Computed values

| Formula | Space group | Method | Result |
|---|---|---|---|
| CaLaGaGe | #38 | r²SCAN | mean Bader basin volume (Ca) 15.6 Å³; mean Bader basin volume (La) 26.3 Å³; mean Bader basin volume (Ga) 31.7 Å³; mean Bader basin volume (Ge) 32.4 Å³ |
| Pd12Ag3Sb | #123 | r²SCAN | mean Bader basin volume (Pd) 15.7 Å³; mean Bader basin volume (Ag) 15.0 Å³; mean Bader basin volume (Sb) 16.4 Å³ |
| Sc2Mo4Al3C3 | #63 | r²SCAN | mean Bader basin volume (Sc) 10.9 Å³; mean Bader basin volume (Mo) 16.5 Å³; mean Bader basin volume (Al) 16.6 Å³; mean Bader basin volume (C) 10.8 Å³ |
| Ru2FeAl | #123 | r²SCAN | mean Bader basin volume (Ru) 18.6 Å³; mean Bader basin volume (Fe) 10.1 Å³; mean Bader basin volume (Al) 4.8 Å³ |
| Ca2Pd3ZnAs4 | #115 | r²SCAN | mean Bader basin volume (Ca) 14.2 Å³; mean Bader basin volume (Pd) 20.6 Å³; mean Bader basin volume (Zn) 14.4 Å³; mean Bader basin volume (As) 21.8 Å³ |
| BaRh4S8 | #12 | r²SCAN | mean Bader basin volume (Ba) 25.1 Å³; mean Bader basin volume (Rh) 14.1 Å³; mean Bader basin volume (S) 19.5 Å³ |
| HfZrAl6 | #107 | r²SCAN | mean Bader basin volume (Hf) 17.1 Å³; mean Bader basin volume (Zr) 16.5 Å³; mean Bader basin volume (Al) 17.1 Å³ |
| C18H16O4 | #2 | r2SCAN+rVV10 | mean Bader basin volume (C) 9.4 Å³; mean Bader basin volume (H) 6.5 Å³; mean Bader basin volume (O) 15.9 Å³ |
| MnRh4AuGa2 | #123 | r²SCAN | mean Bader basin volume (Mn) 10.0 Å³; mean Bader basin volume (Rh) 16.1 Å³; mean Bader basin volume (Au) 16.6 Å³; mean Bader basin volume (Ga) 11.5 Å³ |
| Tl2BeI4 | #4 | r2SCAN+rVV10 | mean Bader basin volume (Tl) 32.7 Å³; mean Bader basin volume (Be) 2.6 Å³; mean Bader basin volume (I) 46.9 Å³ |
| TiVRhGa | #216 | r²SCAN | mean Bader basin volume (Ti) 10.1 Å³; mean Bader basin volume (V) 12.1 Å³; mean Bader basin volume (Rh) 20.7 Å³; mean Bader basin volume (Ga) 14.7 Å³ |
| europium diiodide | #62 | r2SCAN+rVV10 | mean Bader basin volume (Eu) 22.5 Å³; mean Bader basin volume (I) 49.1 Å³ |